bare (110) face of GaAs, surface Ga atom (bonded to 3 As, and to C of the adsorbate; 0.3 Å below the adsorbate-free surface's top heavy atom) beside intact adsorbed hexafluorobutadiene, surface coverage 0.74 nm⁻² by PBEsol ΔSCF on r²SCAN+rVV10 geometries (remark: its lab check passed, but had no case like this) -> ΔBE(Ga 2p3/2) vs. the substrate peak -0.13 eV
bare Ir(111), band of the bend of CH bonded to two C and Pt (mixed with the bend of CH bonded to two C and Ir; the 4th highest in wavenumber of 4 such; one mode per cell) at the reacting site after the step Pt(MeCp)Me3 → Pt(MeCp)Me2* + Me*, 1.0 nm² cell by rev-vdW-DF2 (remark: such values missed their lab check in r2SCAN+rVV10; other bonds also changed, which the equation doesn't show; the product may have lower forms) -> harmonic frequency ω 840 cm⁻¹